First-principles data

crystal	space group	case	functional	remark	conduction-band effective mass [m_0]
Al2BiLaO6	P42/mcm	-	GGA-PBEsol	-	0.46
SnHf3O8	P3m1	-3% biaxial strain in the (10-10) plane	GGA-PBE	-	1.00
Hf2PbBaO6	P4/mmm	shear strain of +6.75% between the [110] and [001] directions	LDA	doubtful	0.89
SnSi4C5	R3m	-	GGA-PBEsol	-	0.39